DFT results

At the PBE0-D3(BJ) level, the gas-phase reaction SeH → Se + H shows a bond dissociation energy at 298 K (as an enthalpy) of 310.5 kJ mol⁻¹ and a reaction entropy change at 298 K, 1 bar of 87 J/(mol K).
At the r2SCAN level, an O atom (bonded to 1 Ga and 2 Zn; 2.74 Å from the defect) at an O vacancy holding one H (charge -1; as H on metal; the missing O was bonded to 1 In, 1 Ga and 1 Zn; nearest metals Ga at 1.8 Å, Zn at 2.1 Å, In at 2.6 Å, Zn at 2.7 Å and Zn at 3.3 Å) in amorphous form of InGaZnO4 (remark: not checked against measurements; a learned potential made the glass; it may ionize in a larger cell; metals trap two of the electrons, and in HSE06 such forms are almost never as stable as charge +1; includes a lasting rearrangement of the glass; without the cell's charged background, about 0.2 eV higher per unit of positive charge; with the core hole its sign may differ) shows an initial-state O 1s core-level binding energy shift relative to the O average in the defect-free film of 0.06 eV and a ΔEB(O 1s, initial state) with respect to the same site in the defect-free cell of 0.05 eV.